First-principles data

Within r2SCAN on HSE06 geometries, As on Al's site in α-Al2O3 (space group R-3c) (charge +1, spin 1/2, about C3 symmetry) (remark: this charge is never the stable one) is found to have a net spin on all the Al atoms of 0.01 electrons, a net spin on all the As atoms of 0.29 electrons and a net spin on all the O atoms of 0.70 electrons.